Fe3AlInSi3 (P-1, #2) by PBE0 (remark: doubtful: it includes the strain energy of another functional's geometry) => Fe3Al2Si3–Fe3In2Si3 mixing energy (P-1 endmembers as reference) -14.59 meV atom⁻¹
RhCo4Al5 (P4/mmm) by HSE06 => theoretical band gap 0.00 eV
Ba3Cu4Sb4 (P-1, #2), Ni substituting for Cu (3-fold site), 1 out of 12 by r2SCAN => electronic density of states near the Fermi level (within about 0.4 eV) 0.224 states/eV per atom
Sc2FeRuCo4C2 (I4/mmm) by MACE-MPA-0 (machine-learned potential) => average volume per atom 11.5 Å^3/atom
K2ScRuO6 (Fm-3m, #225), neutral Sc antisite on the K site, 40 atoms per supercell by PBEsol+DMFT => largest paramagnetic-state d-shell local moment at long times 1.215 Bohr magnetons, maximum equal-time d-shell moment 1.987 Bohr magnetons
Sc4Mo4B5C (P1, #1) by PET-OMAD-S (machine-learned potential) => average volume per atom 13.7 Å^3/atom
BaSe2S (P-421m), (100) surface, 3.5 Å film by HSE03 => theoretical band gap 1.47 eV
BeCN2 (I-42d, #122), Sb substituting for Be, 1 out of 12 by r2SCAN => substitution energy 5.77 eV
Ta3TiC3Si (Cm), neutral C vacancy (next to 4 Ta and 1 Ti), 24-atom cell by HSE06 => electronic density of states near the Fermi level (within about 0.4 eV) 0.288 states/eV per atom
LaPd4Al2 (I4/mmm, #139) by PET-OMat-S (machine-learned potential) => elastic tensor component C44 27.46 GPa, maximum phonon frequency at Γ (simulation cell) 355.4 cm⁻¹, VRH Poisson's ratio 0.374, longitudinal sound velocity vl (polycrystalline) 4.411 km/s, polycrystalline shear wave velocity 1.979 km/s, Debye temperature from elastic constants 255.4 K
(010)-oriented PbCl2-type europous chloride surface, 6.6 Å slab by vdW-DF2 => maximum spin magnetic moment on a single atom 6.654 Bohr magnetons
NiNbP2 (P63/mmc), (11-20) surface, 8.4 Å film by HSE12 (remark: doubtful: it includes the strain energy of another functional's geometry) => γ_surf 2.06 J/m²
Ca3Pd2Au, slab model of the (110) surface, ≈7 Å thick, Au → Ag substitution at the outermost Au sites by r2SCAN => electronic density of states near the Fermi level (within about 0.2 eV) 0.313 states/eV per atom
Sb2AsSe2 (C2/m, #12), two-dimensional crystal, 1L by r2SCAN+D3(BJ) => cleaving energy 0.52 J/m²
Pt4Cu3 (I4/mmm), Ga substituting for Pt (site 1 of 2), 1 in 20 by PBEsol => electronic density of states near the Fermi level (within about 0.4 eV) 0.837 states/eV per atom
Cd4ZnSeTe4 (Cm) by PBEsol => electron effective mass 0.06 mₑ
(101)-oriented Zn2In3 surface (P4/mbm, #127), 12.6 Å slab by r2SCAN => average distance from each atom to its closest neighbor 2.718 angstrom, vertical distance between the film's topmost and bottommost nuclei 12.09 angstrom, minimum nearest-neighbour distance 2.550 angstrom
MgTi2Pt2CuZn2 (P-4m2, #115), neutral Pt vacancy (8-fold site), 32 atoms per supercell by WC => electronic density of states near the Fermi level (within about 0.4 eV) 0.594 states/eV per atom
MnTa2S4Se2 (P3m1), Zr substituting for Ta (site 1 of 2), 1 in 8 by rVV10 (remark: not the ground state) => electronic density of states near the Fermi level (within about 0.4 eV) 0.612 states/eV per atom, DOS spin polarization near EF -6.06 %, net spin magnetic moment per cell 10.62 Bohr magnetons, maximum spin magnetic moment on a single atom 2.619 Bohr magnetons
(010)-oriented Sc3GaAlN5 surface (Imm2, #44), 6.6 Å slab by PBEsol => E_vac − E_CBM 3.28 eV
Ag3PSe4 (Pmn21, #31), Ti substituting for P, 1 out of 4 by optB86b-vdW (remark: doubtful: it includes the strain energy of another functional's geometry) => substitution energy -2.32 eV
Be3HgTe3S (R3m) by MACE-MPA-0 (machine-learned potential) => polycrystalline shear wave velocity 2.361 km/s, Debye temperature from elastic constants 272.9 K
(100)-oriented MgZn2WN4 surface (I-42m, #121), 11.7 Å slab by r2SCAN => γ_surf 2.35 J/m²
ordered In0.75Ga0.25Se (Cm, #8), Pb substituting for In (site 3 of 3), 1 out of 12 by r2SCAN+D3(BJ) => substitution energy 1.44 eV